{"formula": "Se₃₈Te₃₇Ge₂₅ glass", "xc": "r²SCAN+rVV10", "remark": "a learned potential made the glass", "harmonic heat capacity at 500 K [J g⁻¹ K⁻¹]": 0.257, "harmonic heat capacity at 600 K [J g⁻¹ K⁻¹]": 0.258}
{"formula": "amorphous Co78P16Fe6", "xc": "r2SCAN", "remark": "a learned potential made the glass", "harmonic heat capacity at 500 K [J g⁻¹ K⁻¹]": 0.443, "harmonic heat capacity at 600 K [J g⁻¹ K⁻¹]": 0.448}